Simulation summary

compound  symmetry  system  functional  remark  result
orthorhombic CuGeO3  -  magnesium-on-copper substitution (Mg_Cu), 12.5% Mg  r2SCAN+D3(BJ)  not the ground state  net μ_spin per cell 7 Bohr magnetons; largest atomic spin magnetic moment 0.716 Bohr magnetons
BaRuPtO6  P312, #149  neutral copper interstitial defect (Cu_i), 27-atom cell  hybrid DFT (HSE06)  -  net μ_spin per cell 9 Bohr magnetons; largest atomic spin magnetic moment 1.710 Bohr magnetons
Cd2Zn4S3Se3  P3m1, #156  antimony-on-sulfur substitution (Sb_S) (site 1 of 3), 1 in 12  AM05  doubtful: the moment doesn't fit the electron count, so bands are partly filled on this k-mesh  net μ_spin per cell 0.544 Bohr magnetons; largest atomic spin magnetic moment 0.205 Bohr magnetons
MnC6N6H8O2  C2/m  neutral H vacancy (site 2 of 3), 46-atom cell  r2SCAN+rVV10  -  net μ_spin per cell 9 Bohr magnetons; largest atomic spin magnetic moment 4.377 Bohr magnetons
Ca2NiN2  I4/mmm, #139  arsenic-on-nitrogen substitution (As_N), 1 in 12  r2SCAN+rVV10  -  net μ_spin per cell 0.000 Bohr magnetons; largest atomic spin magnetic moment 1.124 Bohr magnetons
ScGeBiTe4  -  chlorine-on-tellurium substitution (Cl_Te) (next to 3 Bi) in a sheet, 1 in 16  DFT (PBEsol)  doubtful: the moment doesn't fit the electron count, so bands are partly filled on this k-mesh  net μ_spin per cell 0.580 Bohr magnetons; largest atomic spin magnetic moment 0.044 Bohr magnetons
delafossite LaCuO2  -  cadmium-on-copper substitution (Cd_Cu), 25% Cd  WC  -  net μ_spin per cell 0.979 Bohr magnetons; largest atomic spin magnetic moment 0.340 Bohr magnetons
delafossite CuInO2  R-3m, #166  gold-on-indium substitution (Au_In), 1 in 7  DFT (PBEsol)  -  net μ_spin per cell 2 Bohr magnetons; largest atomic spin magnetic moment 0.685 Bohr magnetons
TiAl3-type Pd3In  I4/mmm  V substituting for In, 1 in 8  DFT (r2SCAN)  doubtful  net μ_spin per cell 2.001 Bohr magnetons
α-MoO3  Pnma, #62  lithium-on-molybdenum substitution (Li_Mo), 12.5% Li  r2SCAN+rVV10  -  net μ_spin per cell 1 Bohr magnetons; largest atomic spin magnetic moment 0.656 Bohr magnetons
CaV2O5  Pmmn, #59  sulfur-on-oxygen substitution (S_O) (next to 1 V), 1 in 20  Hartree-Fock  not the ground state  net μ_spin per cell 8 Bohr magnetons; largest atomic spin magnetic moment 1.603 Bohr magnetons
RbBeCl3  Cmc2_1, #36  neutral hydrogen interstitial defect (H_i), 30-atom cell  DFT (r2SCAN)  -  net μ_spin per cell 1 Bohr magnetons; largest atomic spin magnetic moment 0.345 Bohr magnetons
3R-CuGaO2  -  phosphorus-on-copper substitution (P_Cu), 14.3% P  N12  doubtful: the moment doesn't fit the electron count, so bands are partly filled on this k-mesh  net μ_spin per cell 1.37 Bohr magnetons; largest atomic spin magnetic moment 0.262 Bohr magnetons
monazite-type BiPO4  P21/c  Si substituting for P, 1 in 4  DFT (PBEsol)  doubtful: the moment doesn't fit the electron count, so bands are partly filled on this k-mesh  net μ_spin per cell 0.852 Bohr magnetons; largest atomic spin magnetic moment 0.144 Bohr magnetons
Fr2AsCl5  I4mm  neutral Fr vacancy, 32-atom cell  DFT (PBEsol)  doubtful: the moment doesn't fit the electron count, so bands are partly filled on this k-mesh  net μ_spin per cell 0.738 Bohr magnetons; largest atomic spin magnetic moment 0.062 Bohr magnetons
MnWO4  Cmcm, #63  neutral hydrogen interstitial defect (H_i), 36-atom cell  DFT (r2SCAN)  not the ground state  net μ_spin per cell 29 Bohr magnetons; largest atomic spin magnetic moment 4.327 Bohr magnetons
chalcostibite CuSbS2  -  vanadium-on-antimony substitution, 1 in 8  DFT (r2SCAN)  -  net μ_spin per cell 2 Bohr magnetons; largest atomic spin magnetic moment 1.952 Bohr magnetons
Th2NAsO  P3m1, #156  neutral thorium vacancy (V_Th) (next to 3 N and 1 O), 30-atom cell  DFT (r2SCAN)  -  net μ_spin per cell 0.012 Bohr magnetons; largest atomic spin magnetic moment 0.002 Bohr magnetons
Na2Ga2GeSe6  Fdd2, #43  indium-on-germanium substitution (In_Ge), 1 in 4  r2SCAN+rVV10  doubtful: the moment doesn't fit the electron count, so bands are partly filled on this k-mesh  net μ_spin per cell 0.595 Bohr magnetons; largest atomic spin magnetic moment 0.081 Bohr magnetons
RbC2O2  P-1  As substituting for C, 1 in 12  DFT (PBEsol)  doubtful: it relaxed to a cell whose proportions differ from the given one's by over 8%  net μ_spin per cell 0.999 Bohr magnetons; largest atomic spin magnetic moment 0.146 Bohr magnetons
In6GaAlN8  Cm, #8  neutral indium vacancy (V_In) (site 4 of 6), 32-atom cell  DFT (r2SCAN)  -  net μ_spin per cell 3 Bohr magnetons; largest atomic spin magnetic moment 0.715 Bohr magnetons
murdochite-type Mg6MnO8  -  sodium-on-magnesium substitution (Na_Mg), 16.7% Na  DFT (r2SCAN)  -  net μ_spin per cell 2 Bohr magnetons; largest atomic spin magnetic moment 2.115 Bohr magnetons
RbK4CuO2Se  P4/mmm, #123  neutral rubidium vacancy (V_Rb), 36-atom cell  PBEsol+U  -  net μ_spin per cell 1 Bohr magnetons; largest atomic spin magnetic moment 0.088 Bohr magnetons
β-V2O5  P2_1/m, #11  germanium-on-oxygen substitution (Ge_O) (site 5 of 5), 1 in 20  DFT (LDA)  doubtful: the moment doesn't fit the electron count, so bands are partly filled on this k-mesh  net μ_spin per cell 3.779 Bohr magnetons; largest atomic spin magnetic moment 1.080 Bohr magnetons